First-principles data

crystal, space group, case, functional, remark, result
cubic silicon (Si), Fd-3m, "Pd_Si at the 90° Shockley partial, Burgers vector 1/6⟨112⟩, line along ⟨110⟩, glide plane (111), core structure: glide set, with the single-period reconstruction, one defect per 15.4 Å of line", HSE06 on r2SCAN geometries, the same calculation in r2SCAN missed its lab check, "dislocation binding energy of the defect with charge 0, positive if attractive 1.88 eV; dislocation binding energy of the defect with charge -1, positive if attractive 1.87 eV"
hexagonal silicon carbide (SiC), P63mc, "N substituting for Si at the C-core basal-plane 90° Shockley partial, 4H polytype, Burgers vector 1/3⟨1-100⟩, line along ⟨11-20⟩, glide plane (0001), core structure: glide set, with the single-period reconstruction, one defect per 12.3 Å of line", HSE06 on r2SCAN geometries, the same calculation in r2SCAN missed its lab check in Si, "segregation energy to the dislocation with EF at VBM + 0.51 eV, sign chosen so that positive means attraction 1.99 eV; segregation energy to the dislocation with EF at VBM + 2.61 eV, sign chosen so that positive means attraction 2.20 eV"
cubic gallium arsenide (GaAs), F-43m, "tellurium replacing arsenic at the gallium core of the Lomer edge dislocation, Burgers vector 1/2⟨110⟩, line along ⟨110⟩, glide plane (001), core structure: 5/7 ring, one defect per 16.0 Å of line", HSE06 on r2SCAN geometries, "the same calculation in r2SCAN missed its lab check in Si; includes the potential of a charged line, which depends on the cell; the crystal between the cell's cores is strongly sheared", "dislocation binding energy of the defect with charge +1, positive if attractive 0.79 eV"